Crystal	Space group	Theory	Result
Co2Pt	Pnma	GGA-PBEsol	mean spin polarization of the phonon-limited electrical conductivity 87 %; maximum current spin polarization in any direction (electron–phonon scattering only) 91 %; absolute value of the average spin polarisation of the phonon-limited current 87 %; phonon-limited resistivity along the most conductive direction at room temperature 4.60 μΩ·cm
Li₃Ti₄O₈ (lithium titanium oxide)	R3̄m	r²SCAN	magnetic moment 0.00 μ_B/atom